Calculated properties

compound; functional; product S-H distance for the bond that was broken [angstrom]; MBO(S···H) for the cleaved bond in the product; d(Rh–S) of the new bond in the product [angstrom]; Mayer bond order of the product's new rhodium–sulfur bond; d(Rh–H) of the new bond in the product [angstrom]; Mayer bond order of the product's new rhodium–hydrogen bond
the gas-phase oxidative addition Rh(CH2CHCH2)(CO) + H2S → RhH(CH2CHCH2)(SH)(CO); ωB97X-D3(BJ); 2.82; 0.04; 2.29; 0.99; 1.50; 0.92